Computed values

Within DFT (r2SCAN), Y$_{4}$CNS$_{2}$ (space group P2/m, no. 10) is found to have a V/N of 18.3 Å³ per atom.

Pd$_{7}$PbP$_{2}$ (space group I4/mmm, no. 139) was studied in PET-OMat-S (machine-learned potential), where its V/N equals 16.3 Å³ per atom.

HfNb$_{3}$C$_{2}$P$_{2}$ (space group P3m1, no. 156) was studied in hybrid DFT (HSE06), where its heat of formation equals -1.04 eV atom⁻¹.

CuAlSSe (space group I2$_{1}$2$_{1}$2$_{1}$, no. 24) (+3% isotropic strain within the (010) plane) was studied in hybrid DFT (HSE06), where its longest Cu bond length in the first coordination shell equals 2.477 angstrom.

Within r2SCAN+D3(BJ), GaAlSe2 (space group P-6m2) (on the lattice of GaAlTe2) is found to have a bulk modulus B of 6 GPa.

CsSr$_{2}$BiO$_{5}$ (space group Immm, no. 71) was studied in DFT (PBEsol), where its calculated bandgap equals 1.25 eV.

Within DFT (r2SCAN), Hf2NbVN4 (space group Cm) is found to have a cell parameter a of 10.29 angstrom, a cell parameter along the b axis of 3.121 angstrom, a cell parameter along the c axis of 5.527 angstrom, a mass density of 10.61 g cm⁻³ and an average nearest-neighbor distance ⟨d$_{NN}$⟩ of 2.126 angstrom.

TiMnV$_{4}$Mo$_{2}$ (space group Pmmn, no. 59) (ε$_{biax}$ = -2.4% in the (001) plane, all other strains zero) was studied in DFT (r2SCAN), where its density of states within about 0.4 eV of the Fermi energy equals 0.983 states/eV per atom and its direction-averaged in-plane stress σ$_{ip}$ (positive for tension) equals -11.89 GPa.

Ti2Ag (space group I4/mmm) (-0.75% uniaxial strain along [100]) was studied in DFT (LDA), where its density of states within about 0.2 eV of the Fermi energy equals 0.783 states/eV per atom and its mean Fermi velocity ⟨v$_{F}$⟩ equals 3.059 10⁵ m/s.

InB$_{7}$P$_{6}$As$_{2}$ (space group P3m1, no. 156) (-0.8% isotropic strain within the (0001) plane) was studied in rev-vdW-DF2, where its V/N equals 13.6 Å³ per atom.

Fe2Al3 (space group P-3m1) was studied in hybrid DFT (HSE06) (remark: not the ground state), where its magnetic moment equals 0.92 Bohr magnetons per atom.

Ca$_{3}$As$_{2}$ (space group P6$_{3}$/mmc, no. 194) was studied in PET-OMat-S+D3(BJ) (machine-learned potential), where its G$_{VRH}$ equals 16.28 GPa, its Young's modulus (Voigt–Reuss–Hill average) equals 42.68 GPa, its c$_{11}$ equals 63.19 GPa, its c$_{12}$ equals 36.71 GPa, its c$_{13}$ equals 21.37 GPa and its c$_{33}$ equals 56.93 GPa.

NbC (space group P-6m2, no. 187) (uniaxial strain ε = +1.6% along [0001]) was studied in DFT (PBEsol), where its density of states within about 0.2 eV of the Fermi energy equals 0.810 states/eV per atom, its mean Fermi velocity ⟨v$_{F}$⟩ equals 3.724 10⁵ m/s, its strain energy per atom equals 5.781 meV/atom and its axial stress under uniaxial loading (tensile positive) equals 10.18 GPa.

Mg$_{2}$Y$_{2}$O$_{5}$ (space group P6$_{3}$/mmc, no. 194) (same cell size and shape as Mg$_{2}$Sc$_{2}$O$_{5}$) was studied in mTASK, where its effective mass of electrons equals 0.55 m0.

Within DFT (PBEsol), Sc$_{2}$W (space group I4/mmm, no. 139) (remark: doubtful: the cell is unstable against strain in DFT) is found to have a c$_{11}$ of 65.12 GPa, a c$_{12}$ of 117.5 GPa, a c$_{13}$ of 70.01 GPa, a c$_{33}$ of 74.09 GPa and a c$_{44}$ of 38.52 GPa.

Li$_{2}$MoSe$_{4}$ (space group Fd-3m, no. 227) was studied in PET-OMAD-S (machine-learned potential), where its lowest Γ-point phonon frequency excluding acoustic modes (imaginary reported as negative) equals 35.47 cm^-1.

Within MACE-MPA-0 (machine-learned potential), Rh$_{2}$Co$_{3}$PtAl$_{2}$ (space group Pmmm, no. 47) is found to have a V/N of 13.1 Å³ per atom.

CoNb$_{2}$O$_{6}$ (space group C2/m, no. 12) was studied in LDA+U (remark: doubtful), where its reciprocal of the direction-averaged inverse hole effective mass equals 3.290 m0.

Within SCAN+rVV10, pyrochlore-type In$_{2}$Si$_{2}$O$_{7}$ (P = 10 GPa) is found to have an effective mass of electrons of 0.31 m0.

Within PET-OMat-S (machine-learned potential), NbCr$_{3}$CN$_{3}$ (space group P3m1, no. 156) (remark: without LO-TO splitting) is found to have a highest Γ-point phonon frequency of 696 cm^-1.

Within DFT (PBEsol), LaY$_{2}$O$_{4}$ (space group Cmcm, no. 63) (+1.5% isotropic strain within the (001) plane) is found to have a strain energy per atom of 5.519 meV/atom and a direction-averaged in-plane stress σ$_{ip}$ (positive for tension) of 4.042 GPa.

TiSeTe (space group P2$_{1}$/m, no. 11) (same cell size and shape as HfSeTe) was studied in rev-vdW-DF2, where its density of states within about 0.2 eV of the Fermi energy equals 0.485 states/eV per atom.

TaGeBi (space group P4/nmm, no. 129) was studied in vdW-DF3-opt2, where its density of states within about 0.2 eV of the Fermi energy equals 0.357 states/eV per atom.

Within DFT (r2SCAN), CsKLaBiTe4 (space group P2/m) is found to have a reciprocal of the direction-averaged inverse hole effective mass of 0.594 m0.

Within SevenNet-0 (machine-learned potential), TiNiCu$_{4}$Al$_{2}$ (space group Pmmm, no. 47) (remark: doubtful: it relaxed to a cell whose proportions differ from the given one's by over 8%) is found to have a heat of formation of -0.25 eV atom⁻¹.

C$_{20}$H$_{12}$N$_{4}$S$_{4}$ (space group C2/c, no. 15) (P = 2 GPa) was studied in PET-OMat-S+D3(BJ) (machine-learned potential), where its lowest Γ-point phonon frequency excluding acoustic modes (imaginary reported as negative) equals 36.77 cm^-1.

Within DFT (r2SCAN), Cs2NbBr4I2 (space group I4/mmm) (on the lattice of Rb2NbBr4I2) is found to have a density of states within about 0.2 eV of the Fermi energy of 1.070 states/eV per atom.

Within OFR2, LaPd$_{6}$Pb (space group P4/mmm, no. 123) is found to have a V/N of 17.3 Å³ per atom.

Within HSE03, LiFeI4 (space group P2/m) (spins alternating (100) planes) (remark: doubtful: a label or description may not fit the structure that was computed) is found to have a largest on-site spin moment of 3.883 μB.

Ca2RuCoSn4 (space group Amm2) was studied in DFT (PBEsol), where its bulk modulus B equals 77 GPa.

Within r2SCAN-L, Co2Pt3Ni2 (space group I4mm) is found to have a density of states within about 0.2 eV of the Fermi energy of 1.068 states/eV per atom, a spin polarization ratio near the Fermi energy of -64.39 % and a largest on-site spin moment of 1.949 μB.

Sn2Cd4Se3Te3 (space group Cm) was studied in hybrid DFT (HSE06), where its heat of formation equals -0.44 eV atom⁻¹.